Calculated properties

Compound  Space group  Case  Functional  ΔEf [eV per atom]
CoNiAl₂ intermetallic  Fm3̄m, No. 225  -  r2SCAN  -0.61
Cr₂MnSe₃S  Cm, No. 8  -  r2SCAN  -0.92
MgCrAs  P4/nmm  -  r2SCAN  -0.47
La₂Lu₂Hf₃O₁₂ (lanthanum lutetium hafnium oxide)  P1, No. 1  non-spin-polarized  PBE  -3.44
Na₂IrO₄ (sodium iridium oxide)  Pbam, No. 55  -  r2SCAN+rVV10  -1.30
LiCrVF₆ (lithium chromium vanadium fluoride)  P3̄1c, No. 163  -  r2SCAN+U  -3.09
Co₃CrO₈H₄  P2₁2₁2₁, No. 19  -  r2SCAN  -1.36
Cs₂PdI₄ (cesium palladium iodide)  I4/mmm, No. 139  -  r2SCAN+rVV10  -1.11
CrTlICl₂  P4mm, No. 99  -  r2SCAN  -1.09
SrLaTi₂O₆ (strontium lanthanum titanium oxide)  Imm2, No. 44  -  r2SCAN+U  -3.51
Fe₆NiZnC (iron nickel zinc carbide)  I4̄m2, No. 119  -  r2SCAN  0.10
BaCdS₂O₈  C2, No. 5  -  HSE06  -1.89
PaNH₂  Fm3̄m, No. 225  -  r2SCAN  -0.58
LiFeSe2  Pna21  -  HSE06  -0.85
Ir₃SbS₄  C2, No. 5  -  r2SCAN+rVV10  -0.46
RuFeO₃F₂  P1̄, No. 2  -  r2SCAN  -1.67
CsPb₂InO₆ (cesium lead indium oxide)  Immm, No. 71  -  r2SCAN+rVV10  -1.36
SrCaCrTcO6  P21  -  r2SCAN  -2.57
K₃AuZn₂As₃ (potassium gold zinc arsenide)  P6̄2m, No. 189  -  PBE  -0.43
KCuThS3  Cmcm  -  PBEsol  -1.49
ReBaO₃Cl₃  Cm, No. 8  -  r2SCAN+rVV10  -2.02
Ba₂Rh₄GaSn intermetallic  P3̄m1, No. 164  -  r2SCAN+rVV10  -0.48
KCoN (potassium cobalt nitride)  Pnma, No. 62  -  r2SCAN  0.08
K₃WP₃ (potassium tungsten phosphide)  C2/m, No. 12  -  PBE  -0.36
thiospinel CuIr2S4  Fd-3m  -  PBE  -0.38
Ta₅Ti₄C₈Cl₂  P3m1, No. 156  -  r2SCAN+rVV10  -1.05
MnPt2B  C2/m  -  PBE  -0.23
Zr3N3SCl  R-3m  -  r2SCAN+rVV10  -2.09
PuCuSn  Pnma  -  r2SCAN  -0.43
TlLuSe₂ (thallium lutetium selenide)  R3̄m, No. 166  -  HSEsol  -1.50
CaPt₃O₆ (calcium platinum oxide)  Cmmm, No. 65  -  r2SCAN  -1.24
PbPt2O6  Pmn21  -  r2SCAN  -0.70